We ran r2SCAN on Al3YC3 (P63/mmc) and found that its B0 is 168 GPa.
We ran PBE on LiRh2Ga (Fm-3m) and found that its density is 8.91 g cm⁻³, its energy relative to competing phases is -88 meV/atom, its cohesive energy is 4.43 eV atom⁻¹ and its Fermi-level density of states is 0.70 per eV per atom.
When SnMgGdLi (F-43m) is calculated with r2SCAN, the B0 is 43 GPa.
We ran r²SCAN+rVV10 on AcNaSe2 (P63mc) and found that its density is 5.54 g cm⁻³, its energy relative to competing phases is 42 meV/atom and its cohesive energy is 4.55 eV atom⁻¹.